First-principles data

formula, system, functional, remark, result
a-In-Ga-O (cation ratio In:Ga = 3:1), "O atom (bonded to 2 In and 2 Ga; 3.39 Å from the defect) at interstitial H (charge +1; as a hydroxyl; nearest metals In at 2.5 Å, In at 2.7 Å, In at 2.7 Å, Ga at 2.8 Å and Ga at 2.9 Å)", DFT (r2SCAN), such values missed their lab check; a learned potential made the glass; includes a lasting rearrangement of the glass, ¹⁷O quadrupole coupling C_Q (eQV_zz/h) -3.27 MHz; EFG tensor asymmetry 0.26
amorphous form of InGaZnO4, "In atom (neighbours O at 2.02, 2.02, 2.10 and 2.21 Å; H at 2.12 Å; nearest metal Zn at 2.93 Å; 2.12 Å from the defect) at an O vacancy holding two H (charge +1; as two H on metals; the missing O was bonded to 2 In, 1 Ga and 1 Zn; nearest metals In at 2.1 Å, Zn at 2.2 Å, Ga at 2.3 Å, In at 2.7 Å and Zn at 3.1 Å)", HSE06 on r2SCAN geometries, a learned potential made the glass; the structure isn't a minimum in HSE06; this form is never the stable one in HSE06, site-projected s spin magnetisation (PAW sphere) -0.006 electrons; p-electron spin moment of the atom within its PAW sphere -0.003 electrons; atomic d spin population ρd within the PAW radius 0.007 electrons
the reaction CH3N* → CH3* + N* on Al-terminated Al3Ti(110), -, RPBE//rev-vdW-DF2, not checked against measurements, "surface reaction energy ΔE, each adsorbate in its own cell 0.06 eV"
gaseous TiF4(AsH3), name: (arsine)tetrafluorotitanium, ωB97M-V//ωB97X-D3(BJ), -, As 4p contribution to the orbital from which the electron is removed in vertical ionisation 60 %; F 2p contribution to the orbital from which the electron is removed in vertical ionisation 14 %; As 4s contribution to the orbital from which the electron is removed in vertical ionisation 11 %; H 1s contribution to the orbital from which the electron is removed in vertical ionisation 11 %; rms radius of the orbital vacated by ionization without geometry relaxation 1.8 Å
cyclo[CH(CH2CH3)CH2CH2CH2CH2CH2] adsorbed on Mo(110), -, detailed balance with unit sticking on r2SCAN+rVV10//rev-vdW-DF2, the same calculation in rev-vdW-DF2 missed its lab check on binding energies, log10(k_des/s⁻¹) at 200 °C 6.2; log10(k_des/s⁻¹) at 300 °C 7.9; log10(k_des/s⁻¹) at 400 °C 9.2
α-cristobalite SiO2(101) surface with 4.9 single silanols/nm², "etch step (*O)3Si(OCH3) + HF(g) → (*O)3SiF + CH3OH(g) (HF replacing OCH3), 1.63 nm² supercell", RPBE//r2SCAN+rVV10, r2SCAN+rVV10 missed its lab check on barriers, reaction barrier measured from the adsorbed initial state 1.37 eV; transition-state energy relative to the separated reactants 0.94 eV; reverse activation energy relative to the adsorbed products 1.72 eV
H substituting for N at the 180° domain wall on (11-20) in wurtzite AlN, one defect of charge +2 per 107 Å² of armchair inversion boundary, HSE06 on r2SCAN+rVV10 geometries, "not checked against measurements; uncorrected for its images' field, which can attract the wall", "binding energy of the defect to the domain wall, positive for attraction 0.368 eV; magnitude of the energy change of the defect from one domain to the other 0.000 eV"
gas-phase dissociation As(OMe) → As + OCH3, -, B2GP-PLYP-D3(BJ)//ωB97X-D3(BJ), not checked against measurements, bond cleavage energy at 0 K 2.73 eV
Cl segregant at the N-terminated Rh(111)/WC-type TaN(0001) coincidence interface, "interfacial solute density of one atom per 1.00 nm², 16:13 surface cells in coincidence at 13.9°, TaN side strained by 1.5% and 1.5%", DFT (r2SCAN), "this method missed its lab check; an idealized interface, with no sites tried inside the TaN; the fracture surfaces are metastable; the host has moments that may be an artifact", "ΔW_sep per solute atom (Rice-Wang), solute on the Rh fracture surface, negative for embrittlement -3.38 eV; Δ(2γ_int), solute on the Rh fracture surface -0.54 J/m^2"
clean Si(111)-2×2 with adatoms, "reaction Si2H6(g) → SiH3* + SiH3* (dissociative adsorption; SiH3 goes to the Si adatom and SiH3 to the Si rest atom) at an adatom and the nearest rest atom (bare Si and bare Si), 1.54 nm² cell", transition-state theory on rev-vdW-DF2//r2SCAN+rVV10, r2SCAN+rVV10 missed its lab check on barriers, "log k (base 10, s⁻¹) referenced to the adsorbed state, T = 800 °C 9.0; log k (base 10, s⁻¹) referenced to the adsorbed state, T = 1000 °C 9.4"
clean ruthenium (0001) surface, "reaction [C5H7O2]* + MoCl5 → Cl* + [C5H7O2]MoCl4* at a full inhibitor layer of acetylacetone (enol) (bound by Hacac → C5H7O2* + ½ H2; 2.5 per nm²), 1.57 nm² surface unit cell", r2SCAN+rVV10, "not checked against measurements; from a constrained structure, not a true saddle; the top may be a constrained point on the way into the layer", transition-state energy relative to the separated reactants -1.59 eV
hexagonal GaN, "Tc on Ga's site, net spin 2 μB at charge +2 and 1 μB at charge +1", hybrid DFT (HSE06), "such barriers missed their lab check, and real ones can be far lower", "Marcus barrier for conduction-band electron capture by the +2 charge state 0.65 eV; classical hole-capture energy barrier from the crossing of the configuration-coordinate curves, initial charge +1 0.46 eV; Marcus-theory energy barrier to hole capture, initial charge +1 0.45 eV"